Simulation summary

1. monoclinic Al$_2$SeS$_2$ (Cc, No. 9): SCAN (remark: doubtful: it includes the strain energy of another functional's geometry) enthalpy of mixing ΔH$_{mix}$ from the Imm2 end members Al$_2$S$_3$ and Al$_2$Se$_3$ 5.465 meV atom⁻¹